gaseous SiH2(PMe3)⁺, doublet, cation of: dihydrido(trimethylphosphine)silicon | ωB97X-D3(BJ) | charge on the Si atom from Hirshfeld population analysis (HPA): 0.32 e | Hirshfeld charge of each terminal hydrogen attached directly to the central silicon: -0.03 e | Hirshfeld charge on the trimethylphosphine ligand: 0.74 e | net Hirshfeld spin population at the Si site: 0.80 | Hirshfeld spin population per terminal H on the central Si: 0.04 | Hirshfeld spin population of coordinated trimethylphosphine: 0.12
diamond-cubic Ge (Fd-3m), O on Ge's site | DD-RSH-CAM (remark: a further charge may be stable; this method missed its lab check) | most positive stable charge state: 0.00 e
amorphous GaZnO_x (Ga/Zn = 1/5), Zn atom (neighbours O at 1.94, 2.10 and 2.13 Å; H at 1.68 Å; nearest metal Zn at 2.71 Å; 1.68 Å from the defect) at interstitial H (charge -1; as H on metal; nearest metals Zn at 1.7 Å, Zn at 2.0 Å, Zn at 2.2 Å, Zn at 3.0 Å and Ga at 3.2 Å) | r2SCAN (remark: not checked against measurements; a learned potential made the glass; usually not the lowest form at this charge; without the cell's charged background, about 0.2 eV higher per unit of positive charge; with the core hole its sign may differ) | initial-state Zn 1s core-level binding energy shift relative to the Zn average in the defect-free film: 0.18 eV | initial-state ΔBE(Zn 1s) vs. the same atom without the defect: -0.18 eV
the gas-phase dissociation CF3CF2CHF2 → CF3CF2CHF + F, parent molecule: 1,1,1,2,2,3,3-heptafluoropropane | ωB97M-V//ωB97X-D3(BJ) (remark: not checked against measurements) | bond dissociation energy at 0 K: 4.99 eV
an isolated pair of neutral Ni and In atoms, lowest electronic state found, spin-unrestricted | scalar-relativistic r2SCAN | expectation value of S² at a separation of 0.3 Å: 0.75 | expectation value of S² at a separation of 0.35 Å: 3.77 | expectation value of S² at a separation of 0.4 Å: 0.76 | expectation value of S² at a separation of 0.45 Å: 3.75 | expectation value of S² at a separation of 0.5 Å: 3.76 | expectation value of S² at a separation of 0.6 Å: 0.76
amorphous In-Ga-Zn-O (In:Ga:Zn = 1:3:2), hydroxyl's O at interstitial H (charge -1; with two electrons trapped on metals) | LAK ΔSCF on r2SCAN geometries (remark: a learned potential made the glass; some sites may ionize in a larger cell; some sites include a lasting rearrangement of the glass; most sites are probably less stable than at charge +1) | O 1s ΔBE spread (1σ over 21 sites): 0.46 eV
clean Ru(0001) surface, C atom (bonded to 2 H, C and S) of intact adsorbed EtSH, coverage 0.99 per nm² | PBEsol ΔSCF on r2SCAN+rVV10 geometries (remark: not checked against measurements; at best metastable, as a reacted form is lower) | core-level C 1s binding-energy shift (relative to C bonded to 2 H, C and S in gaseous EtSH, after adding the adsorbate-free surface's work function): -1.43 eV
bare Cu(111), bis(ethylcyclopentadienyl)ruthenium adsorbed on a full inhibitor layer of trichloro(propyl)silane (bound by Si(nPr)Cl3 → SiC3H7Cl2* + Cl*; 2.0 per nm²), 1.48 nm² cell | r2SCAN+rVV10 (remark: not checked against measurements) | adsorption energy of the intact molecule, negative when bound: -0.85 eV
clean Mo(110) surface, reaction Mo(CO)6 → Mo(CO)5* + CO* at a full inhibitor layer of butylphosphonic acid (bound by BuPO3H2 → PC4H10O3* + ½ H2; 5.9 per nm²), less one molecule per cell,, 1.54 nm² cell, gas at 10 Pa | transition-state theory on rev-vdW-DF2//r2SCAN+rVV10 (remark: not checked against measurements; from a constrained structure, not a true saddle; the reference layer relaxed to a lower form; with estimated vibrations) | log10 of the rate constant from the adsorbed state in s⁻¹ at 250 °C: -60.8
Si–O bond cleavage in SiF3-OSi(OH)2F (a cluster model of SiO2) by OH⁻ in aqueous solution, 3 further explicit waters, etchant at 1 mol/L, associative path | ωB97M-V/C-PCM//B3LYP-D4 (remark: this method missed its lab check) | ΔG(separated reactants → reactant complex) at 25 °C: -35.8 kJ/mol | relative free energy ΔG of the adduct IM1 at 25 °C (separated reactants taken as zero): -41.9 kJ/mol | Gibbs energy ΔG at 25 °C of transition state 2 (2 hydrogen transfers) referenced to infinitely separated reactants: -41.6 kJ/mol | G_rel of intermediate 2 (adduct, 25 °C, reference: reactants at infinite separation): -104.1 kJ/mol | Gibbs energy of the third activated complex (Si-O bond forming) minus the summed Gibbs energies of the individual reactants at 25 °C: -68.1 kJ/mol | G(INT3, adduct) − G(separated reactants) at 25 °C: -75.1 kJ/mol
interstitial O in amorphous In-Ga-Zn-O with an In:Ga:Zn atomic ratio of 1:1:2, at a site where it rests at charge 0 as a peroxide ion, with O bonded to Ga at 1.93 Å, In at 2.19 Å, and O bonded to In at 2.07 Å, Zn at 2.20 Å | r2SCAN (remark: a learned potential made the glass; not checked against measurements, and a related check on crystals missed; one site in one model) | (-2/0) transition level above the valence band: 0.60 eV
4H-silicon carbide (P63mc), defect pair of Si-site B and C-site F, 4H polytype, charge +2, Cs symmetry | HSE06 at r2SCAN's lattice | mean B–C distance (defect B to 3 C neighbours): 1.632 angstrom | mean F–Si distance (defect F to 2 Si neighbours): 1.935 angstrom
NiAl (Pm-3m), Al vacancy | RPBE + dilute-defect thermodynamics with r2SCAN vibrations (remark: the same calculation in r2SCAN missed its lab check on diffusion in compounds) | log₁₀ of the thermal-equilibrium defect concentration per lattice site at 400 °C at exact stoichiometry: -12.0 | lg cd at thermal equilibrium, 400 °C, +0.2 at.% Al off stoichiometry, cd per lattice site: -14.5 | lg cd at thermal equilibrium, 400 °C, +0.2 at.% Ni off stoichiometry, cd per lattice site: -10.7
ZrO2:Ca (Pca2₁, 3.12% cation-site substitution, 1.56% of O sites vacant for charge balance), (111) film at -3% biaxial strain, one quasi-random Zr31CaO63 cell, lowest unconstrained path found for polarization reversal in 32 formula units | r2SCAN (remark: not checked against measurements; the path passes a structure below both polar states) | barrier height for polarization switching: 20.0 meV per formula unit
gas-phase reaction Ir(MeCp)(CO)2 → Ir(MeCp)(CO) + CO | a collision-limit estimate on ωB97M(2)//PBE0-D3(BJ) (remark: not checked against measurements; a ground state's spin is unsure) | upper-limit estimate of log10(k∞ / s⁻¹) at T = 200 °C: -13.9 | upper-limit estimate of log10(k∞ / s⁻¹) at T = 300 °C: -8.2 | upper-limit estimate of log10(k∞ / s⁻¹) at T = 400 °C: -4.2
SiO2/Si(001) interface (model 2), Si dangling bond (backed by three Si, a model of the Pb1 centre) near the interface, 1.1 Å into the Si from interface 2 | HSE06 (remark: one site in one model; shallow levels aren't counted) | stable charge state at the Si VBM: 1 e | stable charge q with the Fermi energy at the bottom of the Si conduction band: -1 e
GaAs (F-43m) at a substitutional Cd doping level of 8.1×10²⁰ cm⁻³ (Ga-site dopant fraction x = 3.7%), periodic array of neutral dopants, at the undoped r2SCAN lattice | r2SCAN | average relative lattice constant change expected on relaxing the supercell: 0.253 % | solute lattice expansion coefficient (linear strain per solute number density): 3.11 Å³
AlMe2Cl adsorbed on hydroxylated monoclinic HfO2(-111), with 2.3 terminal OH, 2.3 bridging OH and 2.3 H2O per nm², coverage 0.76 per nm², intact | r2SCAN+rVV10 (remark: not checked against measurements; a bond of the surface opens) | adsorption energy relative to ½ [AlMe2Cl]2: -1.54 eV
OSG (SiCOH) with a Si-CH2-Si to Si-O-Si ratio of 1:3 (Si32C16O48H32 cell), reaction Si-C + H2O → Si-OH + H-C of one molecule with one Si-C bond, at one 1.87 Å bond picked as typical, with the attacked Si bonded to 2 O and 2 C, and the leaving C to 2 H and 2 Si at angles of 108°, 108° and 120° to the bond, at the transition state | r2SCAN+rVV10 (remark: the glass is a bond-switching model) | magnitude of the imaginary frequency with all other glass atoms fixed: 920 1/cm | leaving-group distance d(Si–C_lg) at the attacked Si: 2.23 angstrom | Si–O_mol distance at the attacked Si: 1.96 angstrom | distance between the attacking molecule's oxygen and the transferring hydrogen: 1.28 angstrom | distance between the leaving-group carbon and the transferring hydrogen: 1.30 angstrom
cyclo[CCH(O)CH2CH2CHCHCH2CH2]* + O* → cyclo[CCH(O)CH2CH2CCHCH2CH2]* + OH* on Ir(111) | r2SCAN+rVV10//rev-vdW-DF2 (remark: the same calculation in rev-vdW-DF2 missed its lab check) | E_act vs. separately adsorbed reactants: 1.56 eV
amorphous InGaO_x (In/Ga = 2/1), In atom (bonded to 6 O; 3.73 Å from the defect) at an O vacancy (charge 0; the missing O was bonded to 4 In; nearest metals In at 1.9 Å, In at 2.1 Å, In at 2.2 Å, In at 2.6 Å and In at 3.6 Å) | r2SCAN (remark: such values missed their lab check, which had only other elements; a learned potential made the glass; it may ionize in a larger cell) | ¹¹⁵In C_Q: -195 MHz | asymmetry parameter η of the electric field gradient tensor: 0.38
amorphous GaZnO_x (Ga/Zn = 1/1), O atom (bonded to 2 Ga and 1 Zn; 3.09 Å from the defect) at an O vacancy (charge 0; the missing O was bonded to 2 Ga and 1 Zn; nearest metals Zn at 1.6 Å, Ga at 1.6 Å, Ga at 2.7 Å, Zn at 3.7 Å and Ga at 3.7 Å) | r2SCAN (remark: not checked against measurements; a learned potential made the glass; with the core hole its sign may differ) | initial-state O 1s core-level binding energy shift relative to the O average in the defect-free film: 0.16 eV | initial-state ΔBE(O 1s) vs. the same atom without the defect: 0.05 eV
interstitial Mo in amorphous Al2O3, charge +1, mean over cells' lowest sites | r2SCAN (remark: this method missed its lab check; a learned potential made the glass) | nearest-neighbour distance from Mo: 2.10 angstrom
a-InGaZnO4 at a low density of 4.75 g/cm³, Ga atom (neighbours O at 1.84, 1.88 and 1.92 Å; H at 1.53 Å; nearest metal In at 2.99 Å; 1.53 Å from the defect) at an O vacancy holding one H (charge -1; as H on metal; the missing O was bonded to 1 In, 1 Ga and 1 Zn; nearest metals In at 2.0 Å, Zn at 2.0 Å, Ga at 2.0 Å, Ga at 3.0 Å and Zn at 3.7 Å) | HSE06 on r2SCAN geometries (remark: such values missed their lab check; a learned potential made the glass; it may ionize in a larger cell; metals trap two of the electrons, and in HSE06 such forms are almost never as stable as charge +1) | gallium-71 quadrupolar coupling C_Q: -31.3 MHz | asymmetry parameter η of the electric field gradient tensor: 0.26